| crystal | space group | method | theoretical band gap Eg [eV] |
|---|---|---|---|
| Na2PbBr4 | Cmmm, No. 65 | r²SCAN+rVV10 | 3.60 |
| YAsS3 | Ama2 | r²SCAN+rVV10 | 1.84 |